Calculated properties

- VBe2CsF8 [R-3]: r2SCAN+U electric field gradient Vzz at Cs 9.75 ×10²¹ V/m², Cs-site field-gradient asymmetry parameter 0.00, absolute value of eQV_zz/h at the cesium nucleus 0.808 MHz, maximum cesium nuclear quadrupole resonance (NQR) frequency 0.173 MHz, electric field gradient Vzz at Be -0.39 ×10²¹ V/m², Be-site field-gradient asymmetry parameter 0.00
- AuPd7Sb2 [I4/mmm]: DFT-r2SCAN electric field gradient Vzz at Sb -8.90 ×10²¹ V/m², Sb-site field-gradient asymmetry parameter 0.00, absolute value of eQV_zz/h at the antimony nucleus 117 MHz, maximum antimony nuclear quadrupole resonance (NQR) frequency 35.1 MHz
- AlRhHf4 [I422]: DFT-r2SCAN electric field gradient Vzz at Al 1.45 ×10²¹ V/m², Al-site field-gradient asymmetry parameter 0.00, absolute value of eQV_zz/h at the aluminum nucleus 5.16 MHz, maximum aluminum nuclear quadrupole resonance (NQR) frequency 1.55 MHz
- SrPtF6 [R-3m]: DFT-r2SCAN electric field gradient Vzz at Sr 1.17 ×10²¹ V/m², Sr-site field-gradient asymmetry parameter 0.00, absolute value of eQV_zz/h at the strontium nucleus 8.61 MHz, maximum strontium nuclear quadrupole resonance (NQR) frequency 1.43 MHz, electric field gradient Vzz at F 20.9 ×10²¹ V/m², F-site field-gradient asymmetry parameter 0.24